Computed values

- Ge3O4 (P42/mbc), O vacancy, site 8g at 0.33 0.83 0.25: r2SCAN with HSE06 band edges (remark: further charges may be stable) (+2/+1) double donor level above the valence band 0.74 eV, (+2/+1) double donor level below the conduction band 2.44 eV, (+1/0) donor level above the valence band 1.14 eV, (+1/0) donor level below the conduction band 2.04 eV, (0/−1) acceptor level above the valence band 2.20 eV, (0/−1) acceptor level below the conduction band 0.98 eV
- α-quartz silicon(IV) oxide (No. 154), magnesium on the silicon site adjacent to fluorine at an interstitial site (Mg_Si–F_i): PBE0 (remark: Mg_Si–F_i(+2) can rearrange into a lower defect; the host may rearrange around Mg_Si–F_i(+2); Mg_Si–F_i(+1) can rearrange into a lower defect; the host may rearrange around Mg_Si–F_i(+1); Mg_Si–F_i can rearrange into a lower defect) (+2/+1) double donor level above the valence band 0.88 eV
- SrCaSe2 (No. 129), nitrogen on the selenium site (N_Se), site 2c at 0.25 0.25 0.87: r2SCAN+rVV10 with HSE06 band edges (remark: further charges may be stable) (+2/0) transition level above the valence band 0.27 eV, (+2/0) transition level below the conduction band 2.73 eV, (0/−1) acceptor level above the valence band 1.26 eV, (0/−1) acceptor level below the conduction band 1.73 eV
- CuGa3As2Te2 (No. 115), copper-on-gallium antisite (Cu_Ga), site 1d at 0 0 0.5: r2SCAN+rVV10 with HSE06 band edges (remark: further charges may be stable) (0/−1) acceptor level above the valence band 0.04 eV, (0/−1) acceptor level below the conduction band 0.90 eV, (−1/−2) double acceptor level above the valence band 0.14 eV, (−1/−2) double acceptor level below the conduction band 0.79 eV
- α-dilanthanum trisulfide, zirconium on the lanthanum site (Zr_La), site 4c at 0.26 0.25 0.96: HSE (+1/0) donor level above the valence band 1.71 eV, (+1/0) donor level below the conduction band 0.02 eV
- β-gallium sesquioxide, calcium on the gallium site adjacent to germanium on the gallium site (Ca_Ga–Ge_Ga): HSE (+1/0) donor level above the valence band 0.49 eV, (+1/0) donor level below the conduction band 3.69 eV
- w-aluminium nitride, germanium on the aluminum site adjacent to scandium on the aluminum site (Ge_Al–Sc_Al): HSE (remark: some electrons of Ge_Al–Sc_Al(-2) may be the host's own) (−1/−2) double acceptor level above the valence band 5.58 eV, (−1/−2) double acceptor level below the conduction band 0.01 eV
- Ba4PtTi2O10 (Cmce), interstitial O: r2SCAN with HSE06 band edges (remark: further charges may be stable) (0/−2) transition level above the valence band 2.15 eV, (0/−2) transition level below the conduction band 1.56 eV
- NaAgZnF4 (No. 74), hydrogen at an interstitial site (H_i): r2SCAN with HSE06 band edges (+1/0) donor level above the valence band 2.71 eV, (+1/0) donor level below the conduction band 1.06 eV, (0/−1) acceptor level above the valence band 2.85 eV, (0/−1) acceptor level below the conduction band 0.92 eV
- HfSnS3 (Pnma), Nb on Hf's site: HSE (+1/0) donor level above the valence band 0.75 eV, (+1/0) donor level below the conduction band 0.92 eV, (0/−1) acceptor level above the valence band 1.15 eV, (0/−1) acceptor level below the conduction band 0.52 eV, (−1/−2) double acceptor level above the valence band 1.64 eV, (−1/−2) double acceptor level below the conduction band 0.03 eV
- BaY4Si5O17 (No. 11), fluorine on the oxygen site (F_O), site 4f at 0.36 0.67 0.7: HSE (+1/−1) transition level above the valence band 4.98 eV, (+1/−1) transition level below the conduction band 1.67 eV
- La2O2(O2) (No. 12), vacancy on the oxygen sublattice (V_O), site 4i at 0.15 0 0.86: DD-RSH-CAM (0/−2) transition level above the valence band 3.36 eV, (0/−2) transition level below the conduction band 3.31 eV
- dithorium oxide phosphate (Th2O(PO4)2) (No. 64), carbon on the oxygen site (C_O), site 16g at 0.17 0.18 0.42: DD-RSH-CAM (remark: further charges may be stable) (+4/+2) transition level above the valence band 3.22 eV, (+4/+2) transition level below the conduction band 6.04 eV, (+2/0) transition level above the valence band 4.47 eV, (+2/0) transition level below the conduction band 4.79 eV, (0/−1) acceptor level above the valence band 5.35 eV, (0/−1) acceptor level below the conduction band 3.91 eV
- 4H-carborundum, magnesium on the silicon site adjacent to a vacancy on the silicon sublattice (Mg_Si–V_Si): r²SCAN (remark: Mg_Si–v_Si(-3) can rearrange into a lower defect; Mg_Si–v_Si(-4) may not be converged; Mg_Si–v_Si can rearrange into a lower defect) (−3/−4) transition level above the valence band 2.63 eV
- zinc orthosilicate-II, neodymium on the zinc site (Nd_Zn): r2SCAN with HSE06 band edges (remark: 4f levels left out) (+1/0) donor level above the valence band 4.67 eV, (+1/0) donor level below the conduction band 0.06 eV
- moskvinite KNa2YSi6O15, vacancy on the sodium sublattice (V_Na): r2SCAN with HSE06 band edges (remark: further charges may be stable) (0/−1) acceptor level above the valence band 1.88 eV, (0/−1) acceptor level below the conduction band 4.83 eV
- Cs5BiMo4O16 (No. 15), vacancy on the bismuth sublattice (V_Bi): r2SCAN with HSE06 band edges (remark: further charges may be stable) (−2/−3) triple acceptor level above the valence band 1.98 eV, (−2/−3) triple acceptor level below the conduction band 2.89 eV
- SrGaTaO5 (No. 15), gallium-on-tantalum antisite (Ga_Ta): r2SCAN with HSE06 band edges (−1/−2) double acceptor level above the valence band 1.82 eV, (−1/−2) double acceptor level below the conduction band 3.41 eV
- strontium orthogermanate (Sr2GeO4) (No. 14), oxygen interstitial (O_i): HSE (+2/+1) double donor level above the valence band 0.59 eV, (+2/+1) double donor level below the conduction band 4.93 eV, (+1/0) donor level above the valence band 1.14 eV, (+1/0) donor level below the conduction band 4.38 eV, (0/−2) transition level above the valence band 2.74 eV, (0/−2) transition level below the conduction band 2.79 eV
- barium zirconium oxide (BaZrO3) (No. 167), hydrogen at an interstitial site (H_i): DD-RSH-CAM (+1/−1) transition level above the valence band 4.82 eV, (+1/−1) transition level below the conduction band 1.01 eV
- chalcopyrite magnesium silicon diphosphide (No. 122), vacancy on the phosphorus sublattice (V_P): DD-RSH-CAM (0/−1) acceptor level above the valence band 1.65 eV, (0/−1) acceptor level below the conduction band 0.53 eV
- Sb3AsSe6 (No. 11), vacancy on the selenium sublattice (V_Se), site 2e at 0.03 0.25 0.88: r2SCAN+rVV10 with HSE06 band edges (remark: further charges may be stable) (+2/0) transition level above the valence band 0.13 eV, (+2/0) transition level below the conduction band 0.27 eV
- KGaH4 (Pnma), Sn on Ga's site: r2SCAN with HSE06 band edges (remark: further charges may be stable) (+1/−1) transition level above the valence band 4.00 eV, (+1/−1) transition level below the conduction band 2.24 eV
- Ba2Bi2O7 (Imma), interstitial O: r2SCAN with HSE06 band edges (+2/+1) double donor level above the valence band 0.17 eV, (+2/+1) double donor level below the conduction band 1.26 eV, (+1/0) donor level above the valence band 0.93 eV, (+1/0) donor level below the conduction band 0.50 eV